DFT results

compound	case	functional	remark	result
near-interface Sn_Zn plus H in an a-Al2O3/a-InGaZn4O7 stack	0.3 Å into the amorphous InGaZn4O7 from interface 1	r2SCAN meta-GGA	one site in one model; its depth differs with its charge; not checked against measurements	H binding energy with E_F at the valence band edge of a-InGaZn4O7 (free-atom reference, positive = bound) 3.98 eV; E_bind of H (isolated-atom reference, positive = stable against loss of the atom), E_F at mid-gap of amorphous InGaZn4O7 3.32 eV
a Si dangling bond (backed by three O) with added H near the interface of SiO2 on Si(001) (model 3)	3.6 Å into the amorphous SiO2 from interface 2	HSE06 hybrid DFT	one site in one model; a lower structure may be missing; this method missed its lab check	hydrogen binding energy (positive when bound, relative to the free atom) for a charge-conserving reaction at q = 0 4.23 eV; binding energy E_b with respect to a free H atom (E_F at the Si VBM, E_b > 0 if bound) 4.15 eV; binding energy relative to an isolated H atom with the Fermi level at Si midgap (positive = bound) 4.23 eV; BE relative to gas-phase atomic H (E_C − E_F = 0 in Si, positive = favorable binding) 4.23 eV
Fe on Ga's site with added H near the interface of amorphous SiO2 on amorphous InGaZnO4 (model 2)	4.1 Å into the amorphous InGaZnO4 from interface 1	HSE06 hybrid DFT	one site in one model; an unsure charge correction; not checked against measurements	H binding energy with E_F at the valence band edge of a-InGaZnO4 (free-atom reference, positive = bound) 5.69 eV
an N dangling bond (backed by three Al) with added H near the interface of Al2O3 on Al0.25Ga0.75N(0001)	1.3 Å into the Al0.25Ga0.75N from interface 2, the N face, (000-1), of Al0.25Ga0.75N against Al2O3	r2SCAN meta-GGA	one site in one model; a lower structure may be missing; not checked against measurements	hydrogen binding energy (positive when bound, relative to the free atom) for a charge-conserving reaction at q = 0 4.78 eV; binding energy of H in the p-type limit (E_F at the Al0.25Ga0.75N VBM, free-atom reference, positive if bound) 4.62 eV; energy released on binding a free H atom with the Fermi level in the middle of the Al0.25Ga0.75N band gap 4.31 eV; H binding energy E_b (free-atom reference, positive if bound, E_F at the Al0.25Ga0.75N CBM) 2.87 eV
near-interface O dangling-bond defect (O bonded to two Al) with additional H in a-Al2O3/monolayer MoS2	2.0 Å into the amorphous Al2O3 from interface 2	HISS	one site in one model; a lower structure may be missing; a lower state of another sort isn't counted; not checked against measurements	hydrogen binding energy (positive when bound, relative to the free atom) for a charge-conserving reaction at q = 0 5.32 eV; binding energy (positive if bound) relative to a free H atom (Fermi level at mid-gap of monolayer MoS2) 4.80 eV; binding energy (positive if bound) relative to a free H atom (Fermi level at the CBM of monolayer MoS2) 3.73 eV
regular Sn-Al bond with added H near the interface of amorphous Al2O3 on SnO(001)	0.7 Å into the SnO from interface 1	r²SCAN+rVV10	one site in one model; the passivant doesn't stay bonded at the defect; the defect moves or rebonds away from this site; not checked against measurements	binding energy of H in the p-type limit (E_F at the SnO VBM, free-atom reference, positive if bound) 2.06 eV; energy released on binding a free H atom with the Fermi level in the middle of the SnO band gap 2.06 eV; H binding energy E_b (free-atom reference, positive if bound, E_F at the SnO CBM) 2.06 eV
Si dangling bond (backed by two Si and one Ge) with added H near the interface of HfO2/SiO2 on Si0.5Ge0.5(001) strained to Si	0.6 Å into the Si0.5Ge0.5 from interface 4, the lower (001) face of Si0.5Ge0.5 against SiO2	r2SCAN meta-GGA	one site in one model; a lower structure may be missing; the same calculation in HSE06 missed its lab check	hydrogen binding energy (positive when bound, relative to the free atom) for a charge-conserving reaction at q = 0 3.32 eV; binding energy of H in the p-type limit (E_F at the Si0.5Ge0.5 VBM, free-atom reference, positive if bound) 3.32 eV; energy released on binding a free H atom with the Fermi level in the middle of the Si0.5Ge0.5 band gap 3.20 eV; H binding energy E_b (free-atom reference, positive if bound, E_F at the Si0.5Ge0.5 CBM) 2.99 eV
H added to a threefold-coordinated Si atom (bonded to three C) near the interface of SiO2 with the polar surfaces of 4H-SiC	0.8 Å into the 4H-SiC from interface 1, the Si face, (0001), of 4H-SiC against SiO2	HSE06 hybrid DFT	one site in one model; a lower structure may be missing; this method missed its lab check	hydrogen binding energy (positive when bound, relative to the free atom) for a charge-conserving reaction at q = 0 3.61 eV; hydrogen binding energy referenced to the isolated atom (ε_F = E_VBM of 4H-SiC, positive if favorable) 1.89 eV; binding energy with respect to free atomic hydrogen for a mid-gap Fermi level in 4H-SiC (positive means favourable) 3.46 eV; E_bind(H) (isolated-atom reference, exothermic positive, E_F = E_CBM of 4H-SiC) 3.53 eV
Si dangling bond (backed by three N) with added H near the interface of SiO2 on Si3N4 (model 2)	2.4 Å into the amorphous Si3N4 from interface 2	HSE06 hybrid DFT	one site in one model; a lower structure may be missing; not checked against measurements	hydrogen binding energy (positive when bound, relative to the free atom) for a charge-conserving reaction at q = 0 4.07 eV; H binding energy with E_F at the valence band edge of a-Si3N4 (free-atom reference, positive = bound) 2.96 eV; E_bind of H (isolated-atom reference, positive = stable against loss of the atom), E_F at mid-gap of amorphous Si3N4 4.07 eV; hydrogen binding energy (positive when bound, relative to the free atom) for E_F at the bottom of the conduction band of amorphous Si3N4 2.18 eV
near-interface Sn_Ga plus H in an a-HfO2/a-InGa3Zn2O8 stack	2.6 Å into the amorphous InGa3Zn2O8 from interface 1	r2SCAN meta-GGA	one site in one model; includes a wider rearrangement of the stack; not checked against measurements	H binding energy with E_F at the valence band edge of a-InGa3Zn2O8 (free-atom reference, positive = bound) 5.17 eV; E_bind of H (isolated-atom reference, positive = stable against loss of the atom), E_F at mid-gap of amorphous InGa3Zn2O8 4.32 eV; hydrogen binding energy (positive when bound, relative to the free atom) for E_F at the bottom of the conduction band of amorphous InGa3Zn2O8 3.46 eV
an O vacancy with added H near the interface of HfO2 on Si(001)	0.3 Å into the amorphous HfO2 from interface 1, the upper (001) face of Si against HfO2	r2SCAN meta-GGA	one site in one model; the defect moves or rebonds away from this site; a nearby site is lower; the passivant doesn't stay bonded at the defect; its depth differs with its charge; not checked against measurements	BE relative to gas-phase atomic H (E_C − E_F = 0 in Si, positive = favorable binding) 2.41 eV
O vacancy with added H near the amorphous Al2O3/amorphous InGa3Zn2O8 interface	4.9 Å into the amorphous InGa3Zn2O8 from interface 1	HISS	one site in one model; not checked against measurements	hydrogen binding energy (positive when bound, relative to the free atom) for a charge-conserving reaction at q = +1 3.03 eV; hydrogen binding energy (positive when bound, relative to the free atom) for E_F at the bottom of the conduction band of amorphous InGa3Zn2O8 2.53 eV
near-interface N_O plus H in an a-HfO2/a-In3GaZn2O8 stack	6.4 Å into the amorphous In3GaZn2O8 from interface 1	r2SCAN meta-GGA	one site in one model; includes a wider rearrangement of the stack; the passivant doesn't stay bonded at the defect; not checked against measurements	hydrogen binding energy (positive when bound, relative to the free atom) for a charge-conserving reaction at q = +3 3.98 eV; hydrogen binding energy (positive when bound, relative to the free atom) for a charge-conserving reaction at q = +1 3.95 eV; H binding energy with E_F at the valence band edge of a-In3GaZn2O8 (free-atom reference, positive = bound) 4.58 eV; E_bind of H (isolated-atom reference, positive = stable against loss of the atom), E_F at mid-gap of amorphous In3GaZn2O8 3.74 eV
O vacancy with added H near the interface of amorphous HfO2 on monolayer WSe2	2.0 Å into the amorphous HfO2 from interface 1	HISS	one site in one model; not checked against measurements	hydrogen binding energy (positive when bound, relative to the free atom) for a charge-conserving reaction at q = +1 3.78 eV
N on Si's site with added H near the interface of Al2O3 on Si(001)	3.5 Å into the Si from interface 1, the upper (001) face of Si against Al2O3	HSE06 hybrid DFT	one site in one model; includes a wider rearrangement of the stack; not checked against measurements	hydrogen binding energy (positive when bound, relative to the free atom) for a charge-conserving reaction at q = +1 2.18 eV
O vacancy with added H near the interface of amorphous Al2O3 on β-Ga2O3(-201)	1.1 Å into the β-Ga2O3 from interface 1	HSE06 hybrid DFT	one site in one model; not checked against measurements	hydrogen binding energy (positive when bound, relative to the free atom) for a charge-conserving reaction at q = +1 3.54 eV; binding energy (positive if bound) relative to a free H atom (Fermi level at the CBM of β-Ga2O3) 1.33 eV
an O vacancy with added H near the interface of amorphous HfO2 on amorphous In2O3	5.4 Å into the amorphous HfO2 from interface 1	HISS	one site in one model; not checked against measurements	hydrogen binding energy (positive when bound, relative to the free atom) for a charge-conserving reaction at q = +1 3.87 eV
near-interfacial (V_O + H) defect in the a-Al2O3/bixbyite In2O3(001) heterostructure	4.7 Å into the bixbyite In2O3 from interface 1	r2SCAN meta-GGA	one site in one model; the passivant doesn't stay bonded at the defect; not checked against measurements	hydrogen binding energy (positive when bound, relative to the free atom) for a charge-conserving reaction at q = +2 1.85 eV
Si dangling bond (backed by two Si and one O) with added H near the interface of La-doped HfO2/SiO2 on Si(001)	0.5 Å into the Si from interface 1, the upper (001) face of Si against SiO2	r2SCAN meta-GGA	one site in one model; a lower structure may be missing; the same calculation in HSE06 missed its lab check	hydrogen binding energy (positive when bound, relative to the free atom) for a charge-conserving reaction at q = 0 3.66 eV; binding energy E_b with respect to a free H atom (E_F at the Si VBM, E_b > 0 if bound) 3.66 eV; binding energy relative to an isolated H atom with the Fermi level at Si midgap (positive = bound) 3.66 eV; BE relative to gas-phase atomic H (E_C − E_F = 0 in Si, positive = favorable binding) 3.66 eV
O vacancy with added H near the amorphous Al2O3/amorphous InGaZnO4 interface	1.4 Å into the amorphous Al2O3 from interface 2	HISS	one site in one model; a nearby site is lower; a lower state of another sort isn't counted; a lower structure may be missing; the passivant doesn't stay bonded at the defect; includes a wider rearrangement of the stack; its depth differs with its charge; not checked against measurements	H binding energy with E_F at the valence band edge of a-InGaZnO4 (free-atom reference, positive = bound) 5.62 eV; E_bind of H (isolated-atom reference, positive = stable against loss of the atom), E_F at mid-gap of amorphous InGaZnO4 3.84 eV
near-interface Al_In plus H in an a-Al2O3/a-In3GaZn2O8 stack	2.3 Å into the amorphous In3GaZn2O8 from interface 1	HISS	one site in one model; not checked against measurements	hydrogen binding energy (positive when bound, relative to the free atom) for a charge-conserving reaction at q = +1 5.34 eV; hydrogen binding energy (positive when bound, relative to the free atom) for a charge-conserving reaction at q = 0 1.86 eV; H binding energy with E_F at the valence band edge of a-In3GaZn2O8 (free-atom reference, positive = bound) 3.61 eV; E_bind of H (isolated-atom reference, positive = stable against loss of the atom), E_F at mid-gap of amorphous In3GaZn2O8 5.07 eV; hydrogen binding energy (positive when bound, relative to the free atom) for E_F at the bottom of the conduction band of amorphous In3GaZn2O8 3.47 eV
O vacancy with added H near the amorphous HfO2/amorphous InGaZn4O7 interface	5.4 Å into the amorphous HfO2 from interface 1	HSE06 hybrid DFT	one site in one model; not checked against measurements	hydrogen binding energy (positive when bound, relative to the free atom) for a charge-conserving reaction at q = +1 3.83 eV
a Ge dangling bond (backed by two Si and one Ge) with added H near the interface of SiO2 on relaxed Si0.75Ge0.25(001)	1.4 Å into the Si0.75Ge0.25 from interface 1	HISS	one site in one model; a lower structure may be missing; the same calculation in HSE06 missed its lab check	hydrogen binding energy (positive when bound, relative to the free atom) for a charge-conserving reaction at q = 0 3.13 eV; binding energy of H in the p-type limit (E_F at the Si0.75Ge0.25 VBM, free-atom reference, positive if bound) 2.85 eV; energy released on binding a free H atom with the Fermi level in the middle of the Si0.75Ge0.25 band gap 3.13 eV; H binding energy E_b (free-atom reference, positive if bound, E_F at the Si0.75Ge0.25 CBM) 2.95 eV
an N vacancy with added H near the interface of Si3N4 on Si(001)	0.1 Å into the Si from interface 1	HSE06 hybrid DFT	one site in one model; includes a wider rearrangement of the stack; not checked against measurements	hydrogen binding energy (positive when bound, relative to the free atom) for a charge-conserving reaction at q = +1 2.94 eV; hydrogen binding energy (positive when bound, relative to the free atom) for a charge-conserving reaction at q = 0 3.43 eV; binding energy E_b with respect to a free H atom (E_F at the Si VBM, E_b > 0 if bound) 3.08 eV; binding energy relative to an isolated H atom with the Fermi level at Si midgap (positive = bound) 3.43 eV; BE relative to gas-phase atomic H (E_C − E_F = 0 in Si, positive = favorable binding) 3.11 eV